Computed values

Crystal & System & Functional & Remark & Result \\
\hline
a-InGaZnO$_4$ cooled at a rate of 3 × 10¹² K/s & O atom (bonded to 1 In and 3 Ga; to 1 In and 2 Ga without the defect; 2.40 Å from the defect) at interstitial H (charge -1; as H on metal; nearest metals Ga at 1.7 Å, Zn at 1.8 Å, Ga at 2.5 Å, In at 2.9 Å and In at 3.2 Å) & LAK on r²SCAN geometries & such values missed their lab check; a learned potential made the glass; usually not the lowest form at this charge & oxygen-17 quadrupolar coupling C_Q -3.58 MHz \\
a-InGaZnO (In:Ga:Zn = 4:2:3) & O atom (bonded to 1 Ga and 3 Zn; 2.63 Å from the defect) at an O vacancy (charge 0; the missing O was bonded to 2 In and 2 Zn; nearest metals In at 1.7 Å, In at 2.2 Å, Zn at 2.2 Å, Zn at 2.6 Å and In at 3.4 Å) & r²SCAN & such values missed their lab check; a learned potential made the glass & oxygen-17 quadrupolar coupling C_Q 1.65 MHz; η (EFG) 0.74 \\
amorphous In-Ga-Zn oxide (In:Ga:Zn = 2:1:1) & O atom (bonded to 2 In, 1 Ga and 1 Zn; to 1 In, 1 Ga and 1 Zn without the defect; 3.90 Å from the defect) at interstitial H (charge +1; as a hydroxyl; nearest metals Zn at 2.5 Å, In at 2.6 Å, In at 2.7 Å, In at 2.9 Å and In at 3.2 Å) & HSE06 on r²SCAN geometries & such values missed their lab check; a learned potential made the glass & oxygen-17 quadrupolar coupling C_Q -2.42 MHz \\
amorphous In-Ga-Zn oxide (In:Ga:Zn = 4:1:1) & O atom (bonded to 1 In, 1 Ga and 1 Zn; 3.94 Å from the defect) at an O vacancy holding one H (charge -1; as H on metal; the missing O was bonded to 3 In and 1 Ga; nearest metals In at 2.2 Å, In at 2.2 Å, Ga at 2.6 Å, In at 2.9 Å and In at 3.0 Å) & LAK on r²SCAN geometries & such values missed their lab check; a learned potential made the glass; metals trap two of the electrons, and in HSE06 such forms are almost never as stable as charge +1; includes a lasting rearrangement of the glass & oxygen-17 quadrupolar coupling C_Q 4.40 MHz \\